Calculated properties

AcRuIrGe2 (space group I-4m2, #119) by r2SCAN meta-GGA => mean interband ε″ (800–2500 nm) 18
Sr2CaSn5 (space group Cmcm, #63) by r2SCAN meta-GGA => ρλ along the worst axis 52.3 ×10⁻¹⁶ Ω m²
Mg3Pt2AuGa3 (space group P-62m, #189) by r2SCAN meta-GGA => average atomic basin volume of magnesium from Bader analysis 5.8 Å^3, average atomic basin volume of platinum from Bader analysis 29.3 Å^3, average atomic basin volume of gold from Bader analysis 26.0 Å^3, average atomic basin volume of gallium from Bader analysis 16.8 Å^3
Nb5CrRu4 (space group P4/mmm, #123) by r2SCAN meta-GGA => volume-normalized absorption cross section of a small nanosphere in water (400–700 nm) 8.3 μm²/μm³, volume-normalized absorption cross section of a small nanosphere in water (700–1350 nm) 3.5 μm²/μm³
RbInSnCl6 (space group P312, #149) by r²SCAN+rVV10 shifted to the HSE06 gap => real part of the refractive index at 589 nm with the electric field perpendicular to c 1.85, n_c(589 nm) 1.80
Ti2NiIr2AuAl2 (space group P-4m2, #115) by r2SCAN meta-GGA (remark: metallic, and in good metals electrons carry most of the heat) => ratio of bulk modulus to shear modulus 2.73, speed of longitudinal sound waves 5.10 km/s, transverse speed of sound 2.53 km/s, average elastic wave velocity v_m 2.84 km/s, T_Debye 348 K, minimum lattice thermal conductivity 0.96 W/m-K
Pr5Co2B6 (space group R-3m) by r2SCAN meta-GGA => average Bader charge of Pr 0.84 e, average Bader charge of Co -0.50 e, average Bader charge of B -0.49 e
HfZrRhCu (space group Amm2, #38) by r2SCAN meta-GGA => volume-normalized absorption cross section of a small nanosphere in water (400–700 nm) 16 μm²/μm³, volume-normalized absorption cross section of a small nanosphere in water (700–1350 nm) 4.7 μm²/μm³
Ti4ZnInO2 (space group P-6m2, #187) by r2SCAN meta-GGA => ρλ along the worst axis 19.0 ×10⁻¹⁶ Ω m²
BaGaN (space group C2/m, #12) by r2SCAN meta-GGA => cell volume per atom 23.6 Å3/atom
Li3Ni(BO3)2 (space group P-1, #2) by r²SCAN+U => effective mass of electrons 44.00 m_e
V2Ru3Ge (space group Cmmm, #65) by r2SCAN meta-GGA => average atomic basin volume of vanadium from Bader analysis 9.2 Å^3, average atomic basin volume of ruthenium from Bader analysis 16.6 Å^3, average atomic basin volume of germanium from Bader analysis 12.3 Å^3
YCuIn3 (space group I4mm) by r2SCAN meta-GGA => shortest Cu–In distance 2.47 Å, shortest Y–In distance 3.32 Å
BaPdH4 (space group Cmcm, #63) by r2SCAN meta-GGA => CIE L* 66, CIELAB a* (+ red, − green) -1, colour coordinate b* 23, C*_ab 23
FrSb(PO4)2 (space group P-3, #147) by r2SCAN meta-GGA => effective mass of electrons 1.10 m_e
Hf2ZnN (space group Cmcm) by r2SCAN meta-GGA => N(E_F) with SOC 0.40 per eV per atom, cohesive energy with SOC 5.67 eV per atom